| compound | space group | system | method | remark | top zone-centre optical mode [cm⁻¹] |
|---|---|---|---|---|---|
| InAl₅P₄Sb₂ | P3m1 | - | PET-MAD-S 1.6 (machine-learned potential) | without LO-TO splitting | 442 |
| NiTe₅ | Cmmm | at 1.5 GPa | rVV10 | without LO-TO splitting | 194 |
| Sr₂SiO₄ | Fddd | - | PET-MAD-S 1.6 (machine-learned potential) | without LO-TO splitting | 878 |
| ZrTeSe2S2 | P-1 | - | PET-MAD-S 1.6+D3(BJ) (machine-learned potential) | without LO-TO splitting | 296 |
| KCaIrH₆ | F-43m | - | MACE-MPA-0 (machine-learned potential) | without LO-TO splitting | 1994 |
| NbTiSi₂ | Pmn2₁ | - | DFT (PBEsol) | without LO-TO splitting | 461 |
| CaO₄Br₂ | Ccce | cell parameters taken from SrO₄Br₂ | MACE-MPA-0+D3(BJ) (machine-learned potential) | without LO-TO splitting | 687 |
| Hf2SSe3 | P-3m1 | - | r2SCAN+rVV10 | without LO-TO splitting | 292 |